Computed values

compound	symmetry	system	method	remark	result
ordered W0.5Mo0.5SSe	#187	(0001) in-plane biaxial strain of +3.6%	PBE+D3(BJ)	-	energy relative to the unstrained cell 35.96 meV/atom; mean in-plane stress, positive in tension 8.043 GPa
ordered Ta0.25Nb0.75Sb	#25	-	PBEsol	doubtful: it includes the strain energy of another functional's geometry	formation energy -0.15 eV/atom
CHf4N3	#221	-	r2SCAN	-	Poisson's ratio (Hill average) 0.231; longitudinal speed of sound in a polycrystal 6.245 km/s; transverse speed of sound in a polycrystal 3.693 km/s; elastic Debye temperature 536.5 K
N8Si5Ti	#166	-	GFN1-xTB (tight binding)	without LO-TO splitting	highest zone-center phonon frequency 776 cm-1
ordered W0.5Mo0.5NBr	#187	-	PBE+D3(BJ)	-	lattice constant a 3.033 Å; lattice constant c 10.91 Å; density 8.934 g/cm³; mean distance to the nearest neighbour 2.356 Å; shortest distance from N to its first shell of neighbours 2.082 Å; longest distance from N to its first shell of neighbours 2.252 Å
AgO6SbZn3	#167	-	PBEsol	-	density 6.376 g/cm³; mean distance to the nearest neighbour 1.967 Å; lattice constant a 8.904 Å; lattice constant c 11.87 Å; mean distance from the Ag site to its 11 nearest neighbours 2.599 Å
Pb3LaTa3O12	R3m	+2% uniaxial strain along [0001]	PET-OMAD-S+D3(BJ) (machine-learned potential)	-	energy relative to the unstrained cell 2.377 meV/atom; uniaxial stress, positive in tension 2.602 GPa
HfTiMo2C4	C2/m	-3% uniaxial strain along [010], other dimensions held	PBE	-	theoretical band gap 0.00 eV
Bi2Ca	#63	-	MACE-MPA-0 (machine-learned potential)	-	formation energy -0.56 eV/atom
Cu15Al4	P4/mmm	+1.5% biaxial strain in the (001) plane	PET-OMat-S (machine-learned potential)	-	energy relative to the unstrained cell 1.470 meV/atom; mean in-plane stress, positive in tension 1.159 GPa
CoLaMg4	#189	-	PBE	-	largest spin moment on one atom 0.200 μB
BGaN2	#115	-	AM05	-	hole mass (harmonic mean over directions) 0.552 m_e; shear modulus (Hill average) 180.6 GPa; Young's modulus (Hill average) 440.4 GPa; elastic constant C11 535.3 GPa; elastic constant C12 52.61 GPa
ordered CdS0.5Te0.5	#115	-	LDA	-	shear modulus (Hill average) 15.88 GPa; Young's modulus (Hill average) 43.35 GPa; elastic constant C11 82.68 GPa; elastic constant C12 32.72 GPa; elastic constant C13 46.48 GPa
ordered Ta0.5Nb0.5N	#44	-	PET-MAD-S 1.6+D3(BJ) (machine-learned potential)	without LO-TO splitting	highest zone-center phonon frequency 646 cm-1
spinel CoO4Rh2	-	at 4 GPa	RPBE+U	-	net magnetic moment 0.43 μB/atom
Ge6N11Y3	#100	(001) in-plane biaxial strain of +1%	PET-OMAD-S+D3(BJ) (machine-learned potential)	-	energy relative to the unstrained cell 1.395 meV/atom; mean in-plane stress, positive in tension 1.736 GPa
GaInN2	P3m1	-	PET-OMAD-S (machine-learned potential)	-	volume 13.4 Å³/atom
La3Zn	Pm-3m	-	optB88-vdW	-	volume 31.6 Å³/atom
AsB3P2	#44	-	SCAN	-	hole mass (harmonic mean over directions) 0.274 m_e
ordered AlTa0.5Nb0.5S4	#5	(001) in-plane biaxial strain of -3%	HSE06@PBE	-	theoretical band gap 2.63 eV
In3GaTe2Se2	P3m1	-	PBE+D3(BJ)	-	lattice constant a 4.104 Å; lattice constant c 16.89 Å; density 5.575 g/cm³; mean distance to the nearest neighbour 2.677 Å; shortest distance from Ga to its first shell of neighbours 2.605 Å; longest distance from Ga to its first shell of neighbours 2.690 Å
STeW	#164	-	SevenNet-0 (machine-learned potential)	doubtful: it includes the strain energy of another functional's geometry	formation energy -0.42 eV/atom
Ba3O9Pb2Zr	#123	-	PBEsol	-	density 7.681 g/cm³; mean distance to the nearest neighbour 2.285 Å; lattice constant a 4.249 Å; lattice constant c 12.71 Å; mean distance from the Pb site to its 6 nearest neighbours 2.134 Å
Sr2ZrTiO6	Amm2	-	rigid-ion Morse (force field)	doubtful	volume 13.3 Å³/atom